Calculated properties

Zr$_5$Ti$_4$Ir$_4$(101) surface in I4/m, 11.9 Å thick film by DFT (r2SCAN) → DOS near E$_F$ (about ±0.2 eV) 1.008 states/eV per atom